Within HSE06, manganese at an interstitial site in diamond-cubic Ge (at the measured lattice, charge +1, spin 2, about C3v symmetry, nucleus: Ge with 4 Ge at 2.43 to 2.51 Å and 1 Mn at 2.59 Å, 2.59 Å from the atom with the most spin, mean of 3 alike) (remark: the isotropic part lacks core polarization) is found to have a smallest-magnitude principal value of the ⁷³Ge hyperfine tensor of 0.50 MHz, a principal HFCC A(⁷³Ge), intermediate in magnitude of 0.81 MHz and a germanium-73 hyperfine interaction along the principal axis of strongest coupling of 2.16 MHz.